DFT results

GaHg2AgS4 (I-42m, no. 121) | PBEsol | Hill shear modulus: 18.31 GPa | VRH Young's modulus: 50.24 GPa | elastic stiffness c11: 81.06 GPa | elastic stiffness c12: 59.02 GPa | elastic stiffness c13: 58.09 GPa | elastic stiffness c33: 77.15 GPa
AlFe8 (I4/mmm, no. 139), neutral O_i defect, 27-atom cell | PBEsol | D(E) averaged from about 0.4 eV below to about 0.4 eV above EF: 0.872 states/eV per atom | near-EF spin polarization: 22.46 % | M_tot per cell: 48.18 μ_B | maximum spin magnetic moment on a single atom: 2.232 μ_B
Cu8Pt2Rh (C2/m, no. 12) | r2SCAN+SOC | D(E) averaged from about 0.4 eV below to about 0.4 eV above EF: 0.502 states/eV per atom
BeCdSn2As4 (I-42m), Li substituting for Be, 1 in 5 | PBEsol | substitution energy: 0.40 eV